At the HSEsol level, a V_Mg^0 center (site 2 of 5) in InAgMg14 [No. 123] (32-atom cell) shows a density of states N(E) averaged over approximately E_F ± 0.4 eV of 0.392 states/eV per atom.
At the HSE06 hybrid DFT level, the SnPbSSe (010) surface [No. 8] (12.6 Å film) shows a computed direct band gap of 1.844 eV.
At the HSE06 hybrid DFT level, a Si_Ga center in gallium orthovanadate (GaVO4) [No. 30] (25% Si) (remark: doubtful) shows a computed maximum gap around the Fermi energy of 2.480 eV.
According to r2SCAN meta-GGA, a (100) film of CaScTaIr2 (about 9 Å thick, with Cu for the outermost Ir) has a density of states N(E) averaged over approximately E_F ± 0.2 eV of 0.693 states/eV per atom, a spin polarisation near the Fermi level of 10.97 % and a highest spin magnetic moment among all atomic sites of 0.595 μB.
According to r2SCAN meta-GGA, Rb2PdSe2 [Immm] has a Hill shear modulus of 14.33 GPa, a VRH Young's modulus of 37.10 GPa, a Voigt-Reuss-Hill Poisson ratio ν_VRH of 0.295, a speed of sound (longitudinal, polycrystalline) of 3.175 km/s, a v_t (polycrystal) of 1.713 km/s and a Debye temperature from elastic constants of 184.0 K.
According to DFT (PBEsol), a Lu_Sc center (site 1 of 3) in Au4RuSc5 [No. 123] (10% Lu) has a density of states N(E) averaged over approximately E_F ± 0.4 eV of 0.709 states/eV per atom.
According to PET-OMat-S (machine-learned potential), a neutral Zn-on-Ca antisite in Ca2MgZn3 [P63/mmc] (36-atom cell, from the pure elements) has a ΔE_f of 0.60 eV.
At the DFT (PBEsol) level, ZnBa2NAs [No. 11] shows a formation enthalpy of -0.80 eV/atom.